Computed values

| Compound | Space group | Case | Theory | Remark | Result |
|---|---|---|---|---|---|
| surface-hydroxylated anatase TiO$_2$(001) (4.7 OH_t/nm²) | - | Hf atom (in C8H25HfN4; bonded to 4 N, and to 2 O of the surface) of reacted Hf(NMe2)4 (turned into C8H25HfN4 (with H from the slab, on O and Ti)), surface coverage 0.78 nm⁻² | HSE06 ΔSCF on r²SCAN+rVV10 geometries | not checked against measurements; the real surface's full reconstruction is left out; other products may be lower; less sure for a transition metal in a compound | shift of the Hf 4f7/2 core-electron binding energy (CEBE) from that of Hf bonded to 4 N in an isolated Hf(NMe2)4 molecule 1.24 eV |
| α-cristobalite SiO2(101) with 4.9 single silanols per nm² | - | etch step (*NH)SiF3 + HF(g) + H2O(g) → *NH2 + H2O(g) + SiF4(g) (HF breaking the last Si-N back bond, with H2O as the proton's relay), 1.63 nm² cell | HSE06-D3(BJ)//r²SCAN+rVV10 | - | calculated initial thin-slab band gap including surface states 7.10 eV; slab HOMO energy vs. vacuum before the reaction step -8.65 eV; E$_{LUMO}$ − E$_{vac}$ of the slab before reaction -1.55 eV; calculated thin-slab E$_{gap}$ incl. surface states after reaction and desorption of any volatile product 6.97 eV; slab HOMO energy vs. vacuum after reaction, with any gas-phase product removed -8.26 eV; position of the slab's lowest empty electronic level after the step and loss of any gaseous product (vacuum level set to zero) -1.29 eV |
| SiI$_3$* dissociation to SiI$_2$* and I* on C54-phase TiSi$_2$(131) with mixed Si/Ti termination (indexed with a < b < c) | - | - | harmonic transition-state theory on r²SCAN+rVV10//rev-vdW-DF2 | the same calculation in rev-vdW-DF2 missed its lab check on barriers; the path may rise further; the barrier may be far too high, as the path may not begin at the reactant's lowest pose; only an estimate, as no saddle converged; further bonds break past the saddle | log10 k$_f$(200 °C) in s⁻¹ 8.2; log10 k$_f$(300 °C) in s⁻¹ 8.9; log10 k$_f$(400 °C) in s⁻¹ 9.4; common logarithm of the rate constant of the back reaction in s⁻¹ per site, at 300 °C and unit coverages 5.0 |
| Co | Fm-3m | free-standing 1.2 nm thick (111) film, 6 atomic layers | RPBE on rescaled PBEsol geometries | not checked against measurements | energy per atom relative to the bulk crystal at 0 K 0.206 eV per atom; (E − E$_{bulk}$)/A at 0 K (A the nominal surface area) 1.82 J/m2 |
| the reaction Ru(C6H6)(tmm)(g) + 8 H2O(g) → Ru(s) + C6H6(g) + 4 CO2(g) + 11 H2(g) | - | tmm: trimethylenemethane | rev-vdW-DF2 | this method missed its lab check, putting depositions too far uphill | reaction energy (electronic) 2.04 eV; reaction free energy ΔG(T = 200 °C, p$_i$ = 1 bar for each gas) -3.51 eV; reaction free energy ΔG(T = 300 °C, p$_i$ = 1 bar for each gas) -4.27 eV; reaction free energy ΔG(T = 400 °C, p$_i$ = 1 bar for each gas) -5.06 eV |
| MgO | Fm$\bar{3}$m | primary Mg recoil, 6 O nearest neighbours, 184-atom supercell at 0 K, initial velocity ~3° from [211] and 37° from the vector to one of those neighbours, aimed to miss the O atom 3.5 Å ahead by 1.1 Å | r²SCAN molecular dynamics | - | max. KE of any other atom (E$_{PKA}$ = 11.9 eV) 1.5 eV; max. KE of any other atom (E$_{PKA}$ = 14.3 eV) 1.8 eV; max. KE of any other atom (E$_{PKA}$ = 17.2 eV) 2.1 eV; max. KE of any other atom (E$_{PKA}$ = 20.6 eV) 2.5 eV; max. KE of any other atom (E$_{PKA}$ = 24.8 eV) 4.4 eV; max. KE of any other atom (E$_{PKA}$ = 29.7 eV) 7.1 eV |
| interstitial H near the interface of pseudomorphic Si0.75Ge0.25 on Si(001) | - | 4.1 Å into the Si0.75Ge0.25 from interface 1, bonded to 1 Ge + 1 Si at charge +1, bonded to 1 Si at charge -1 | HSE06 | one site in one model; this method missed its lab check | thermodynamic charge transition level ε(+1/-1) referenced to the Si$_{0.75}$Ge$_{0.25}$ valence band maximum 0.46 eV; depth of the (+1/-1) level below the Si$_{0.75}$Ge$_{0.25}$ conduction band minimum 0.45 eV; E(+1/-1) − E$_V$, with E$_V$ of Si 0.72 eV; distance of the (+1/-1) trap level below E$_C$ of Si 0.40 eV |
| Si | - | C–N defect pair (C$_{i}$–N$_{i}$), charge -1, Cs symmetry, local vibrational mode: the 5th highest of 6, mostly of atoms other than the defect's N and C | r2SCAN | - | kinetic energy fraction of the mode localized on a Si neighbor at 1.77 Å from the defect N 0.42; kinetic energy fraction of the mode localized on a Si neighbor at 1.74 Å from the defect N 0.33; kinetic energy fraction of the mode localized on a Si neighbor at 1.71 Å from the defect N 0.09; KE(defect N)/KE(mode) 0.03; kinetic energy fraction of the mode localized on a Si neighbor at 1.77 Å from the defect C 0.03 |
| the gas-phase ion-pair formation e⁻ + Hf(NMe2)2(OiPr) → Hf(NMe2)(OiPr)⁺ + NMe2⁻ + e⁻ | - | - | ωB97M-V//ωB97X-D3(BJ) | not checked against measurements | minimum energy thermochemically required for the reaction at 0 K 9.10 eV |
| cubic BN | - | substitutional C on the N site, charge state -1, free-carrier scattering neglected, defect concentration 1 × 10²⁰ cm⁻³ | HSE06 (partly with r²SCAN force constants) + T-matrix and Boltzmann transport | the same calculation in r2SCAN missed its lab check on dopants that give free carriers; the defect's scattering is probably a little low | lattice thermal conductivity κ$_L$ at 200 K 1790 W/mK; lattice thermal conductivity κ$_L$ at 400 K 652 W/mK; lattice thermal conductivity κ$_L$ at 600 K 458 W/mK |
| Zr3Hg | Pm-3n | r2SCAN structure | r²SCAN + Boltzmann transport with a constant relaxation time | this method missed its lab check on Hall coefficients for a constant mean free path | ordinary Hall effect (OHE) coefficient at 295 K (weak field, negative for electrons) 1.06 ×10⁻¹⁰ m³/C |
| missing O atom near the interface of amorphous HfO$_2$ with amorphous In$_3$GaZn$_2$O$_8$ | - | 1.4 Å into the amorphous HfO2 from interface 2, total charge 0, reaction: the O vacancy + H2 → 2 H on its cations | r²SCAN+rVV10 | one path at one site in one model; the H2 is bound to the site; not checked against measurements | transition-state energy relative to the isolated neutral site and gas-phase H$_2$ 0.93 eV; E$_{FS}$ relative to neutral site + H$_2$(g) -0.31 eV |